Within HSE06 on r2SCAN geometries, a Ga atom (bonded to 5 O; 3.82 Å from the defect) at interstitial H (charge -1; as a hydroxyl; nearest metals Zn at 2.5 Å, Ga at 2.5 Å, Ga at 2.5 Å, Ga at 2.6 Å and Ga at 2.8 Å) in amorphous Ga-Zn oxide (Ga:Zn = 5:1) (remark: such values missed their lab check; a learned potential made the glass; metals trap two of the electrons; includes a lasting rearrangement of the glass) is found to have a quadrupole coupling C_Q of ⁷¹Ga of 11.6 MHz.
Within HSE06 on r2SCAN geometries, a Ga atom (bonded to 6 O at 1.89 to 2.08 Å) in amorphous In-Ga-Zn-O (In:Ga:Zn = 1:4:1) (non-defective cell, melt-quench realization 7) (remark: such values missed their lab check; a learned potential made the glass; the sign means little, as η is near 1) is found to have a quadrupole coupling C_Q of ⁷¹Ga of -11.3 MHz.
Within LAK on r2SCAN geometries, a Ga atom (bonded to 4 O; 3.67 Å from the defect) at an O vacancy holding one H (charge -1; as H on metal; the missing O was bonded to 3 Ga; nearest metals Ga at 1.5 Å, Ga at 1.8 Å, Ga at 2.2 Å, Ga at 3.3 Å and Ga at 3.4 Å) in amorphous Ga₂O₃ (remark: such values missed their lab check; a learned potential made the glass; metals trap two of the electrons) is found to have a quadrupole coupling C_Q of ⁷¹Ga of -13.4 MHz.
Within DFT (r2SCAN), a Ga atom (bonded to 4 O; 3.15 Å from the defect) at an O vacancy (charge +2; the missing O was bonded to 1 In and 2 Ga; nearest metals Ga at 2.1 Å, Ga at 2.3 Å, In at 2.4 Å, Ga at 3.1 Å and Ga at 3.2 Å) in amorphous oxide of In and Ga in the atomic ratio 1:5 (remark: such values missed their lab check; a learned potential made the glass; includes a lasting rearrangement of the glass) is found to have a quadrupole coupling C_Q of ⁷¹Ga of 14.1 MHz and a field-gradient asymmetry η of 0.83.